Simulation summary

Crystal, Symmetry, Case, Method, DOS near EF (about ±0.2 eV) [states/eV per atom]
Ru₉Al, No. 187, in the Ru₉Co lattice, BLYP, 0.770
In₂Ga₂NAs₃, No. 156, -, hybrid DFT (HSE06), 0.086